First-principles data

hydroxylated wurtzite ZnO(0001), with 5.6 bridging OH per nm², bis(ethylcyclopentadienyl)ruthenium adsorbed, 1.08 nm² cell
functional: transition-state theory on optB88-vdW//r2SCAN+rVV10
remark: not checked against measurements; the polar slab has an unscreened field
activation energy of non-dissociative desorption at 250 °C (Arrhenius): 1.10 eV
log10[k_des,mol (s⁻¹)] at 150 °C: 4.6
log10[k_des,mol (s⁻¹)] at 250 °C: 7.1
log10[k_des,mol (s⁻¹)] at 350 °C: 8.8
log10[k_des,mol (s⁻¹)] at 450 °C: 10.0

bare NiSi(010), in the setting Pnma, whose b is the shortest axis versus methylated amorphous SiO2 (a model of SiOCH), with 2.8 Si-CH3 and 1.4 OH per nm², initial uptake of tricarbonyl(2,3-dimethylbutadiene)ruthenium with no inhibitor, precursor at 10 Pa
functional: transition-state theory on rev-vdW-DF2//r2SCAN+rVV10 (no better than guessing on published processes)
remark: this method missed its lab check on sticking probabilities; first steps on ideal surfaces, not a film's selectivity; one patch of a glass that a learned potential made; the limits are for a further step that takes 1 s or no time; the slab has a lower form; the slab may have a lower form; this approach missed its lab check on selectivity; uptake on SiOCH may be too low
lower bound on log₁₀(r_NiSi(010)/r_SiOCH) at 250 °C: 12.1
lower bound on log₁₀(r_NiSi(010)/r_SiOCH) at 350 °C: 9.1
upper bound of the log10 uptake-rate ratio of NiSi(010) to SiOCH at 250 °C: 14.5
upper bound of the log10 uptake-rate ratio of NiSi(010) to SiOCH at 350 °C: 14.0

fully OH-covered 4H-SiC(0001) with one OH on each top Si site, reaction O-H* + HfCp(NMe2)3 → O-Hf(C5H5)(NMe2)2* + HNMe2 (HfCp(NMe2)3 = (cyclopentadienyl)tris(dimethylamido)hafnium), surface cell area 0.98 nm², p = 10 Pa
functional: transition-state theory on ωB97M-V//r2SCAN+rVV10
remark: r2SCAN+rVV10 missed its lab check on sticking probabilities; a higher saddle may lie on the way; on the hexagonally stacked one of this polytype's two terraces
Arrhenius activation energy of the reaction from the adsorbed state at 250 °C: 0.21 eV
log10 of the first-order rate constant for reaction of the adsorbed species, in s⁻¹, at 250 °C: 9.5
lg of the reactive collision probability at the surface at 250 °C: -2.3

unpassivated a-HfO2 slab without adsorbates, tricarbonyl(trimethylenemethane)ruthenium adsorbed on a full inhibitor layer of aniline (bound by aniline → C6H6N* + H*; 1.7 per nm²), 1.19 nm² periodic slab model
functional: HSE06-D3(BJ)//r2SCAN+rVV10
remark: not checked against measurements; one patch of a glass that a learned potential made
molecular ΔE_ads (negative for binding): -0.90 eV

amorphous Si3N4 with 4.3 NH2 and 4.3 NH per nm², reaction N-H* + NiCp2 → N-Ni(C5H5)* + CpH (NiCp2 = bis(cyclopentadienyl)nickel), 1.16 nm² cell, gas at 10 Pa
functional: transition-state theory on ωB97M-V//r2SCAN+rVV10
remark: r2SCAN+rVV10 missed its lab check on sticking probabilities; a lower path may exist; a spin crossing wasn't calculated; its edge-sharing tetrahedra may be unusually reactive; one patch of a glass that a learned potential made; the slab has a lower form
Arrhenius activation energy of the reaction from the adsorbed state at 250 °C: 1.87 eV
log10 of the first-order rate constant for reaction of the adsorbed species, in s⁻¹, at 250 °C: -7.9
log10 of the back-reaction rate constant in s⁻¹ at 250 °C: 6.3
lg of the reactive collision probability at the surface at 250 °C: -17.7

methylated amorphous SiO2 (a model of SiOCH), with 2.8 Si-CH3 and 1.4 OH per nm², carrying the product of O-H* + Mo(cht)(CO)3 → O-Mo(CO)3(cht·H)*, reaction Mo(CO)3(cht·H)* + H2 → MoH(CO)3* + cht·H2, 1.45 nm² cell, gas at 10 Pa
functional: transition-state theory on HSE06-D3(BJ)//r2SCAN+rVV10
remark: not checked against measurements; one patch of a glass that a learned potential made; the precursor's own reaction is doubtful; the slab may have a lower form; with estimated vibrations
EA (Arrhenius) for volatile product desorption at 250 °C: 0.92 eV
250 °C desorption rate constant of the gaseous product, as log10(k/s⁻¹): 10.7

clean copper (111) surface, reaction Ru(EtCp)(dmpd) → C14H19Ru* + H* (by C-H scission; Ru(EtCp)(dmpd) = (2,4-dimethylpentadienyl)(ethylcyclopentadienyl)ruthenium) at a full inhibitor layer of 3-hexyne (bound by hexyne → C6H9* + ½ H2; 2.7 per nm²), less one molecule per cell,, surface cell area 1.48 nm², p = 10 Pa
functional: transition-state theory on optB88-vdW//r2SCAN+rVV10
remark: not checked against measurements; an unconfirmed saddle; assumes that the H is carried off; the inhibitors move aside, over an unknown barrier; with estimated vibrations
log10 of the net rate per site in s⁻¹ at 150 °C, ignoring competing reactions: -7.9
log10 of the net rate per site in s⁻¹ at 250 °C, ignoring competing reactions: -6.6
log10 of the net rate per site in s⁻¹ at 350 °C, ignoring competing reactions: -5.7

clean tungsten (110) surface, reaction C2H5S* + H2O → C2H6S + OH* at a full inhibitor layer of diethyl sulfide (bound by Et2S → C2H5S* + C2H5*; 2.7 per nm²), 1.48 nm² periodic slab model
functional: r2SCAN+rVV10
remark: the reference surface relaxed to a lower form
H–S separation at the saddle point for the bond that forms: 1.53 Å
dTS(O–H) of the bond cleaved in the reaction: 1.34 Å
smallest of the 3 scissile sulfur–tungsten bond distances at the transition state: 2.47 Å
longest sulfur–tungsten distance in the transition state among the 3 such bonds broken in the reaction: 3.22 Å
lower bound on the imaginary frequency of the transition state: 875 cm⁻¹
zero-point energy correction to the transition-state energy relative to the separated reactants: -0.03 eV

pristine TiN(100), reaction [C5H7O2]* + RuCpEt(CO)2 → Et* + [C5H7O2]Ru(C5H5)(CO)2* (RuCpEt(CO)2 = dicarbonyl(cyclopentadienyl)(ethyl)ruthenium) at a full inhibitor layer of acetylacetone (enol) (bound by Hacac → C5H7O2* + ½ H2; 3.4 per nm²), surface cell area 1.78 nm², p = 10 Pa
functional: transition-state theory on rev-vdW-DF2//r2SCAN+rVV10
remark: not checked against measurements; from a constrained structure, not a true saddle; its electronic state is in doubt; with estimated vibrations
log10 of the first-order rate constant for reaction of the adsorbed species, in s⁻¹, at 250 °C: -35.1

clean cobalt (0001) surface, reaction C4H7O* → C3H7* + CO* at a full inhibitor layer of butanal (bound by butanal → C4H7O* + ½ H2; 6.1 per nm²), 1.47 nm² periodic slab model
functional: transition-state theory on r2SCAN+rVV10
remark: this method missed its lab check on layers' densities and losses; the products may lie far above their lowest places; with estimated vibrations
log10 of the back-reaction rate constant in s⁻¹ at 250 °C: 6.5

clean ruthenium (0001) surface, reaction C5H7N2* + H2 → IMe + H* at a full inhibitor layer of 1,3-dimethylimidazol-2-ylidene (bound by IMe → C5H7N2* + ½ H2; 3.8 per nm²), surface cell area 1.57 nm², p = 10 Pa
functional: transition-state theory on optB88-vdW//r2SCAN+rVV10
remark: r2SCAN+rVV10 missed its lab check on layers' densities and losses; a barrierless path may exist; the saddle may be that of another motion
Arrhenius activation energy of the reaction from the adsorbed state at 250 °C: 0.55 eV
log10 of the first-order rate constant for reaction of the adsorbed species, in s⁻¹, at 250 °C: 4.7
log10 of the back-reaction rate constant in s⁻¹ at 250 °C: 7.8
lg of the reactive collision probability at the surface at 250 °C: -10.6

amorphous TiO2 with 4.1 OH per nm², carrying the product of O-H* + MoO2Br2 → O-MoO2Br* + HBr, reaction MoO2Br* + H2 → MoHO2* + HBr, surface cell area 1.46 nm², p = 10 Pa
functional: transition-state theory on HSE06-D3(BJ)//r2SCAN+rVV10
remark: not checked against measurements; one patch of a glass that a learned potential made; the precursor's own reaction is doubtful
Arrhenius activation energy of the reaction from the adsorbed state at 250 °C: 1.25 eV
log10 of the first-order rate constant for reaction of the adsorbed species, in s⁻¹, at 250 °C: -2.3
log10 of the back-reaction rate constant in s⁻¹ at 250 °C: 7.1
EA (Arrhenius) for volatile product desorption at 250 °C: 0.39 eV
250 °C desorption rate constant of the gaseous product, as log10(k/s⁻¹): 11.2
lg of the reactive collision probability at the surface at 250 °C: -14.5